DFT results

According to ωB97M-V/SMD//B3LYP-D4, the breaking of the Ti-O bond in a cluster model of TiO2, Ti(OH)3-OTi(OH)3, on reaction with HF2⁻ in the aqueous phase (3 extra explicit H2O, [etchant] = 1 M, incoming ligand coordinates to the metal first) (remark: this method missed its lab check; the change with temperature is unreliable; the metal has fewer neighbors than in many solids, so may react far more easily than its film; the metal may hold too few waters; ωB97M-V's barriers on metals are below measured ones; forms with a further bridge, which can be much lower, were left out) has a Gibbs free energy barrier at 80 °C (largest rise from the reactants or any preceding minimum) of 29.5 kJ mol⁻¹ and a per-bond log10 TST rate (rate in s⁻¹) for 1 M etchant at T = 80 °C of 8.5.

At the ωB97M-V/SMD//B3LYP-D4 level, the aqueous cleavage of the Si-Sb bond of SiF3-SbH2 (a cluster model of antimony-doped silicon) by F⁻ (3 added explicit waters, c(etchant) = 1 mol/L, along the associative path) (remark: this method missed its lab check; the change with temperature is unreliable; rough, as its top isn't a saddle) shows a Gibbs free energy barrier at 80 °C (largest rise from the reactants or any preceding minimum) of 44.3 kJ mol⁻¹ and a per-bond log10 TST rate (rate in s⁻¹) for 1 M etchant at T = 80 °C of 6.3.